Calculated properties

| Crystal | Symmetry | System | Functional | Remark | Result |
|---|---|---|---|---|---|
| CaRbSb | P4/nmm | (100) face, 16.0 Å slab | r²SCAN | - | valence band maximum below the vacuum level 3.50 eV |
| InPd2Np2 | P4/mbm | Ga at the In position, sublattice concentration 1/6 | BEEF-vdW | not the ground state; doubtful: it includes the strain energy of another functional's geometry | substitution energy -0.57 eV |